an O dangling bond (backed by one Ge) with added H near the interface of GeO2 on Ge(001) (model 2) (4.3 Å into the amorphous GeO2 from interface 2) was studied in DFT-HSE06 (remark: one site in one model; a lower structure may be missing; includes a wider rearrangement of the stack; not checked against measurements), where its binding energy (positive if bound) relative to interstitial H 3.8 Å into the amorphous GeO2 (Fermi level at the VBM of Ge) equals 2.00 eV, its binding energy (positive if bound) relative to interstitial H 3.8 Å into the amorphous GeO2 (Fermi level at mid-gap of Ge) equals 2.00 eV and its binding energy (positive if bound) relative to interstitial H 3.8 Å into the amorphous GeO2 (Fermi level at the CBM of Ge) equals 1.34 eV.